[DFT (r2SCAN)] monoclinic Ag-Zn-Al compound Ag2Zn3Al [C2/m]: DOS(EF) = 0.28 per eV per atom
[DFT (r2SCAN)] hexagonal V4C3As [P63/mmc]: ⟨V_Bader⟩(V) = 8.0 Å^3, ⟨V_Bader⟩(C) = 10.8 Å^3, ⟨V_Bader⟩(As) = 17.8 Å^3
[DFT (r2SCAN)] monoclinic Ca-Cu-Zn compound Ca3CuZn3 [C2/m]: hyperbolic bandwidth = 0.00 eV, avg. Im ε_inter for λ from 800 to 2500 nm = 38
[DFT (r2SCAN)] monoclinic Cu2HgSiSeS3 [Cm]: ⟨V_Bader⟩(Cu) = 14.1 Å^3, ⟨V_Bader⟩(Hg) = 23.8 Å^3, ⟨V_Bader⟩(Si) = 6.9 Å^3, ⟨V_Bader⟩(Se) = 27.6 Å^3, ⟨V_Bader⟩(S) = 24.5 Å^3
[r2SCAN+rVV10] triclinic C9H18Cl4N3O2P3 [P-1]: valence-band separation Ev1 − Ev2 = 0.00 eV
[r2SCAN+rVV10] KLi2Bi3Se6 [C2/m]: formation energy = -0.83 eV atom⁻¹
[r2SCAN+rVV10] CsAuP2S7 [C2/c]: formation energy = -0.50 eV atom⁻¹
[DFT (r2SCAN)] triclinic ScTi3S6 (scandium titanium sulfide) [P-1]: total magnetic moment per atom = 0.00 Bohr magnetons per atom
[r2SCAN+U] monoclinic Ca3Cr2Si4O14 [C2/c]: dE_g/dP = 31.7 meV/GPa, theoretical dE_g/d ln V = -3.44 eV, theoretical rate of change of the minimum vertical gap with the natural logarithm of volume = -3.48 eV, d ln μ/d ln V of the magnetic moment μ = 0.09, bulk modulus under hydrostatic loading = 109 GPa
[r2SCAN+U] trigonal Ba3NiGe2O8 [P-3m1]: CBM effective mass = 6.30 m_0
[r2SCAN+rVV10] trigonal TaNb2Te4S2 [P3m1]: total magnetic moment per atom = 0.07 Bohr magnetons per atom
[DFT (r2SCAN)] monoclinic Pd-Cu-Al compound Pd4CuAl [C2/m] (remark: metallic, and in good metals electrons carry most of the heat): bulk/shear modulus ratio = 2.90, longitudinal wave speed cL = 4.99 km s⁻¹, transverse acoustic velocity = 2.42 km s⁻¹, average acoustic velocity = 2.72 km s⁻¹, Debye temperature (ΘD) = 336 K, minimum phonon thermal conductivity = 0.94 W m⁻¹ K⁻¹
[r2SCAN+rVV10] La8Sb4Te3 [C2/m]: ρ × λ (worst axis) = 37.5 ×10⁻¹⁶ Ω m²
[r2SCAN shifted to the HSE06 gap] cubic Gd-Ir-Zn compound GdIrZn4 [F-43m]: refractive index n (λ → ∞) = 4.64, high-frequency dielectric constant = 21.6, n(589 nm) = 6.34, photon energy at which the direct absorption coefficient reaches 1 μm⁻¹ = 1.26 eV, theoretical absorption onset relative to the band gap = 0.31 eV, photon energy at which the direct absorption coefficient reaches 10 μm⁻¹ = 1.55 eV
[r2SCAN+U] monoclinic MnH2P4O12 [P21/c]: density of states effective mass for electrons = 0.53 m_0, effective DOS Nc (T = 300 K) = 9.6e+18 cm^-3, splitting between the lowest CB and the next like-spin CB = 0.83 eV, effective hole mass for density of states calculations = 16 m_0, effective DOS Nv (T = 300 K) = 1.6e+21 cm^-3, energy separation to the next valence band of the same spin = 0.41 eV
[DFT (r2SCAN)] orthorhombic Sc-Ni-Al compound ScNiAl3 [Pnma]: unscreened Drude plasma frequency ħω_p = 3.56 eV, minimum principal-axis bare plasma energy ħω_p,min = 2.24 eV, ħω of the lowest plasmon = 15.74 eV, total solar absorptance of an opaque surface = 42 %, T_lum (film thickness 10 nm) = 25 %, hyperbolic bandwidth = 0.00 eV